Task: estimate the optB86b-vdW result for trigonal ZrHf₂CN₂ in P3m1 (uniaxial strain ∥ [112̄0]: +3%).
Answer: cell volume per atom 12.2 Å³ per atom

Task: estimate the HSE result for Y3Ni2Cu in P4/mmm.
Answer: cell volume per atom 19.9 Å³ per atom

Task: estimate the GGA-PBEsol result for ZrNiGe in P4/nmm.
Answer: cell volume per atom 15.5 Å³ per atom

Q: What does GGA-PBEsol give for rhombohedral In₂AsSb in R3̄m?
A: The cell volume per atom is 25.0 Å³ per atom.

Q: What does PET-OMAD-S (machine-learned potential) give for rhombohedral Ir₄Sb₄TeSe₃ in R3?
A: The cell volume per atom is 20.3 Å³ per atom.

Q: What does GGA-PBEsol give for rhombohedral RhLa₂ in R3̄m (ε_biax = -2.4% in the (0001) plane)?
A: The cell volume per atom is 30.0 Å³ per atom.

Task: estimate the revTPSS result for cubic ZnMg₃O₄ in Pm3̄m (ε_biax = +1% in the (001) plane).
Answer: cell volume per atom 9.7 Å³ per atom

Task: estimate the MS-B86bl result for rhombohedral ZnMgKBO₃Cl₂ in R3.
Answer: cell volume per atom 22.5 Å³ per atom

Q: What does r²SCAN give for orthorhombic Cu₄TiAgPt₄ in Pmmm (ε_biax = -4.5% in the (100) plane)?
A: The cell volume per atom is 13.7 Å³ per atom.

Task: estimate the r²SCAN result for InGa2AlSb4 in I-42m.
Answer: cell volume per atom 30.5 Å³ per atom

Q: What does DFT-LDA give for rhombohedral AlInN₂ in R3̄m (ε_biax = +0.8% in the (112̄0) plane)?
A: The cell volume per atom is 10.4 Å³ per atom.

Q: What does r²SCAN give for tetragonal RhIrMo₂ in P4/mmm?
A: The cell volume per atom is 14.6 Å³ per atom.